Calculated properties

HfKPS5 (C2/m) by r2SCAN+rVV10 -> energy above the convex hull 0.0 meV atom⁻¹, cohesive energy 4.50 eV/atom, density ρ 3.31 g/cm3, energy of formation including the spin-orbit interaction -1.186 eV/atom